wurtzite AlN, nearest-neighbor V(N)–Y(Al) pair, charge +2, spin 1/2, about Cs symmetry, nucleus: N with 4 Al at 1.85 to 1.94 Å, 1.85 Å from the atom with the most spin, mean of 2 alike by DFT-HSE06 => ¹⁴N HFC principal value Aii (lowest in magnitude) 4.45 MHz, principal component of A(¹⁴N) with the second-largest magnitude 4.49 MHz, largest-magnitude principal value of the ¹⁴N hyperfine tensor 7.19 MHz, core-polarization contribution to the ¹⁴N isotropic hyperfine coupling constant -0.71 MHz
hexagonal GaN, nearest-neighbor V(N)–Be(Ga) pair, charge +1, spin 1/2, about C3v symmetry, nucleus: N with 4 Ga at 1.90 to 1.98 Å, 1.9 Å from the atom with the most spin, mean of 6 alike by DFT-HSE06 (remark: this charge is never the stable one) => ¹⁴N HFC principal value Aii (lowest in magnitude) 2.97 MHz, principal component of A(¹⁴N) with the second-largest magnitude 3.01 MHz, largest-magnitude principal value of the ¹⁴N hyperfine tensor 6.81 MHz, core-polarization contribution to the ¹⁴N isotropic hyperfine coupling constant -1.11 MHz
BN (F-43m), Mg on B's site next to Mg on B's site, charge -1, spin 1/2, about C2v symmetry, nucleus: N with 2 B at 1.46 Å and 2 Mg at 1.86 Å, with the most spin by DFT-HSE06 => ¹⁴N HFC principal value Aii (lowest in magnitude) -11.1 MHz, principal component of A(¹⁴N) with the second-largest magnitude -11.5 MHz, largest-magnitude principal value of the ¹⁴N hyperfine tensor 80.4 MHz, core-polarization contribution to the ¹⁴N isotropic hyperfine coupling constant -30.2 MHz